First-principles data

BiSeCl (Pnma), neutral Cl vacancy, 24-atom cell, from the pure elements by DFT (PBEsol) -> formation energy 2.46 eV
tetragonal SrCu2As2 (I4/mmm), neutral N interstitial (N_i), vs. pure elements, 25 atoms/cell by DFT (PBEsol) -> formation energy 2.28 eV
tetragonal Li2TiSiO5 (lithium titanium silicate) (P4/nmm), neutral antisite Li on the Ti sublattice (LiTi), vs. pure elements, 36 atoms/cell by MACE-MPA-0 (machine-learned potential) -> formation energy 9.49 eV
monoclinic Cd6SSe5 (Cm), neutral Se vacancy (VSe) (site 5 of 5), vs. pure elements, 24 atoms/cell by r2SCAN meta-GGA -> formation energy 2.99 eV
LiMgN (Pnma), neutral H interstitial, 24-atom cell, from the pure elements by DFT (PBE) (remark: doubtful: it includes the strain energy of another functional's geometry) -> formation energy 1.98 eV
PtSSe, neutral Se vacancy in a sheet, 36-atom cell, from the pure elements by DFT (PBE) (remark: doubtful: it includes the strain energy of another functional's geometry) -> formation energy 1.42 eV
monoclinic ordered Sn0.2Si0.3Ge0.5 (Cm), neutral Si vacancy (VSi) (next to 4 Ge), vs. pure elements, 30 atoms/cell by DFT (PBE) -> formation energy 2.10 eV
hexagonal Ta2NbN3 (P-6m2), neutral N vacancy (VN) (next to 3 Nb and 3 Ta), vs. pure elements, 24 atoms/cell by DFT (PBE) -> formation energy 4.51 eV
cubic Y2Mn2O7 (Fd-3m), neutral Y vacancy (VY), vs. pure elements, 44 atoms/cell by DFT (PBE) (remark: doubtful: it includes the strain energy of another functional's geometry) -> formation energy 10.82 eV
trigonal Al2GaP2As (P3m1), neutral Al vacancy (VAl) (next to 4 P), vs. pure elements, 24 atoms/cell by rSCAN (remark: doubtful: it includes the strain energy of another functional's geometry) -> formation energy 5.17 eV
In3GaP2As2 (P3m1), neutral As vacancy (next to 1 Ga and 3 In), 32-atom cell, from the pure elements by SevenNet-l3i5 (machine-learned potential) -> formation energy 1.94 eV
rhombohedral NaBiTi2O6 (bismuth sodium titanate) (R3), neutral Ti vacancy (VTi) (6-fold site), vs. pure elements, 30 atoms/cell by DFT (PBE) -> formation energy 12.60 eV
η2-AlCu, neutral Al vacancy (VAl) (next to 6 Al and 6 Cu), 30-atom simulation cell, Cu-rich chemical potentials by SevenNet-0 (machine-learned potential) -> formation energy 0.35 eV
K2TaNbO6 (P4/mmm), neutral K vacancy, 30-atom cell, from the pure elements by DFT (PBEsol) -> formation energy 4.44 eV
trigonal InGa3Se3S (P3m1), neutral antisite Se on the S sublattice (SeS), vs. pure elements, 32 atoms/cell by PBE+D3(BJ) -> formation energy 0.23 eV
LuScSi2O7 (C2), neutral O vacancy (site 3 of 4), 33-atom cell, from the pure elements by r²SCAN+rVV10 (remark: doubtful: it includes the strain energy of another functional's geometry) -> formation energy 5.98 eV
rock-salt SrSe (Fm-3m), neutral Se interstitial, 32-atom cell, Se-rich by r2SCAN meta-GGA -> formation energy 2.12 eV
spinel cadmium chromium selenide (Fd-3m), neutral Se self-interstitial (Se_i), vs. pure elements, 28 atoms/cell by PET-OMat-S (machine-learned potential) -> formation energy 1.66 eV
monoclinic ordered Hf0.8Zr0.2C (C2/m), neutral Hf self-interstitial (Hf_i), vs. pure elements, 30 atoms/cell by r²SCAN+rVV10 (remark: doubtful: it includes the strain energy of another functional's geometry) -> formation energy 10.25 eV
tetragonal MoGeSi (I4mm), neutral antisite Ge on the Si sublattice (GeSi), vs. pure elements, 27 atoms/cell by PET-MAD-S 1.6 (machine-learned potential) -> formation energy 0.57 eV
rhombohedral Si2CGe (R3m), neutral antisite Si on the C sublattice (SiC), vs. pure elements, 28 atoms/cell by PET-OMAD-S (machine-learned potential) -> formation energy -0.50 eV
double perovskite Ba2CoWO6, neutral Co self-interstitial (Co_i), vs. pure elements, 30 atoms/cell by DFT-LDA (remark: doubtful: it includes the strain energy of another functional's geometry) -> formation energy 4.21 eV
NbMo (Cmmm), neutral Nb-on-Mo antisite, 32-atom cell, Mo-rich by r2SCAN meta-GGA -> formation energy 0.25 eV
chalcopyrite LiInTe2 (I-42d), neutral Li vacancy, 32-atom cell, from the pure elements by DFT-LDA (remark: doubtful: it includes the strain energy of another functional's geometry) -> formation energy 2.86 eV
rhombohedral RuPdSi4 (R-3m), neutral Ru vacancy (VRu), vs. pure elements, 24 atoms/cell by r2SCAN meta-GGA -> formation energy 1.75 eV
In4Al3P5As2 (Cm), neutral As vacancy (next to 3 Al and 1 In), 42-atom cell, from the pure elements by MACE-MPA-0 (machine-learned potential) -> formation energy 3.14 eV
orthorhombic Rb2MnS2 (Ibam), neutral H interstitial (H_i), vs. pure elements, 30 atoms/cell by r2SCAN meta-GGA (remark: not the ground state) -> formation energy 1.10 eV
NbIn3N4 (Pm-3m), neutral N vacancy (next to 6 In), 32-atom cell, from the pure elements by SevenNet-l3i5 (machine-learned potential) -> formation energy -0.89 eV
rhombohedral ordered ZnSe0.5Te0.5 (R3m), neutral antisite Te on the Se sublattice (TeSe), vs. pure elements, 28 atoms/cell by MACE-MPA-0 (machine-learned potential) -> formation energy 0.41 eV
rhombohedral InGaAsSb (R3m), neutral antisite Sb on the As sublattice (SbAs), vs. pure elements, 28 atoms/cell by DFT (PBE) (remark: doubtful: it includes the strain energy of another functional's geometry) -> formation energy 0.62 eV
triclinic ordered Ga0.5Al0.5As (P1), neutral Al vacancy (VAl) (site 2 of 3), vs. pure elements, 24 atoms/cell by SevenNet-l3i5 (machine-learned potential) -> formation energy 2.49 eV
monoclinic Hf4ZrCN4 (Cm), neutral Hf vacancy (VHf) (site 2 of 4), vs. pure elements, 30 atoms/cell by DFT (PBEsol) -> formation energy 5.38 eV